PET-OMAD-S (machine-learned potential) run on rhombohedral W₄V in R3̄m (remark: without LO-TO splitting) finished: highest Γ-point phonon frequency = 267 cm^-1
r2SCAN+D3(BJ)-ATM run on hexagonal Al₄SiC₄ in P6₃mc, uniaxially strained by +1.5% along [112̄0] finished: energy difference ΔE with respect to the unstrained lattice = 2.608 meV per atom, applied uniaxial stress (σ > 0 for tension) = 4.965 GPa
PBE0 run on trigonal Mg₂SeTe in P3m1, [0001], [11̄00] shear strain component = +4.5% finished: calculated smallest direct gap = 3.264 eV
HSE06@PBE run on trigonal Zn₂CaP₂ in P3̄m1, under biaxial strain of +3% in the (0001) plane, other dimensions fixed finished: calculated smallest direct gap = 1.445 eV